{"compound": "CdCN2", "space_group": "R-3m", "system": "(10-10) surface, 4.1 Å film", "method": "r2SCAN", "surface energy [J/m^2]": 1.03}